{"formula": "LaScNi₂Si₂", "sg": "P3̄m1", "case": "(112̄0) face, 4.1 Å thick film", "xc": "HISS", "work function [eV]": 3.39}
{"formula": "AcFBrI", "case": "2D slab", "xc": "r2SCAN+rVV10", "remark": "doubtful", "electron affinity [eV]": 2.84}
{"formula": "ScZn₂", "sg": "P6₃/mmc", "case": "indium incorporated on the zinc sublattice (6-fold site), 1 out of 24", "xc": "optB88-vdW", "density of states within about 0.4 eV of the Fermi level [states/eV per atom]": 0.880}
{"formula": "VW₂GeSi₅", "sg": "I4mm", "case": "(110) face, 9.0 Å thick film", "xc": "rMS-RPBEl", "density of states within about 0.2 eV of the Fermi level [states/eV per atom]": 0.598}
{"formula": "HfAu₅", "sg": "C2/m", "xc": "BEEF-vdW", "calculated band gap [eV]": 0.00}
{"formula": "Ru₂Al₃", "sg": "I4/mmm", "case": "platinum incorporated on the aluminum sublattice (next to 6 Al and 8 Ru), x_Pt = 3.7%", "xc": "DFT (r2SCAN)", "lattice constant a [Å]": 3.084, "lattice constant c [Å]": 14.28, "mean distance from the doped site to its 14 nearest neighbours [Å]": 2.799, "change in volume per atom [%]": 0.482}
{"formula": "Rb₂MgCl₂Br₂", "sg": "I4/mmm", "case": "neutral magnesium vacancy, vs. pure elements, 35 atoms/cell", "xc": "DFT (r2SCAN)", "formation energy [eV]": 7.70}
{"formula": "CaMgSi₂P₄", "sg": "I4̄", "case": "(100) face, 15.8 Å thick film", "xc": "hybrid DFT (HSE06)", "calculated band gap [eV]": 1.38}
{"formula": "Fe₆AlSi₅", "sg": "Immm", "xc": "DFT (LDA)", "density of states within about 0.4 eV of the Fermi level [states/eV per atom]": 0.385}
{"formula": "Mn₃PtNi₄", "sg": "Cmmm", "xc": "DFT (LDA)", "magnetic moment [μB per atom]": 1.52}
{"formula": "Mg7BeC16", "sg": "Immm", "case": "far pair", "xc": "hybrid DFT (HSE06)", "lattice constant a [Å]": 9.787, "lattice constant b [Å]": 10.85, "lattice constant c [Å]": 11.16, "shortest distance between the two Be atoms [Å]": 5.427}
{"formula": "Cu₃SbSe₄", "sg": "I4̄2m", "case": "bismuth incorporated on the copper sublattice (site 2 of 2), 1 out of 24", "xc": "DFT-PBEsol", "density of states within about 0.4 eV of the Fermi level [states/eV per atom]": 0.406}